interstitial C at the Σ5 symmetric tilt grain boundary (210)[001] in Al3Sc with the L12 (Cu3Au) structure, most stable site, one solute atom per 1.12 nm²
functional: r²SCAN
minimum C-Al distance from the solute: 2.03 Å
minimum C-Sc distance from the solute: 2.24 Å
Bader partial charge of the C impurity atom: -3.18 e
Voronoi volume VV of solute C: 9.4 Å3